First-principles data

Crystal, Space group, Case, Theory, Remark, Result, experiment
orthorhombic ordered Sr0.375Ca0.625, Cmmm, -, r²SCAN+rVV10, -, heat of formation 0.01 eV atom⁻¹, -
hexagonal SrPtGa, P-6m2, "neutral nitrogen interstitial (N_i), calculated in a cell of 24 atoms", TASK, -, mean density of states in a window of roughly ±0.4 eV centred on E_F 0.453 states/eV per atom, -
cubic Ir7Cu, Fm-3m, "neutral antisite iridium on the copper sublattice (IrCu), supercell of 32 atoms, under iridium-rich conditions", vdW-DF3-opt2, doubtful: it includes the strain energy of another functional's geometry, ΔE_f -0.28 eV, -
tetragonal Fe2CoPt2Ni, P4mm, -, PET-OMat-S (machine-learned potential), -, G_H 88.71 GPa; modulus of elasticity (Hill average) 200.3 GPa; stiffness matrix element C11 240.3 GPa; stiffness matrix element C12 -34.30 GPa; stiffness matrix element C13 54.80 GPa; stiffness matrix element C33 180.6 GPa, -
LaCo12B6, R-3m, -, DFT (r2SCAN), -, mean density of states in a window of roughly ±0.4 eV centred on E_F 0.677 states/eV per atom; spin polarization ratio near the Fermi energy -33.22 %; largest single-site spin moment (m_max) 1.355 μB, "ordered moment = 0.55 μB (for Co, 2 K, 18g site, conical structure, neutron diffraction)"
orthorhombic Li8O2Br3Cl, Amm2, -, DFT (PBEsol), -, atomic volume 14.3 Å³ per atom, -
triclinic SiO2 (silica), P1, "cadmium substitutional on silicon (CdSi) (site 2 of 4), site fraction 1/8", v2-sregTM, -, total magnetic moment per cell 2 μB; largest single-site spin moment (m_max) 0.583 μB, -
monoclinic Cs2BaI4, C2/m, -, hybrid DFT (HSE06), -, heat of formation -1.90 eV atom⁻¹, -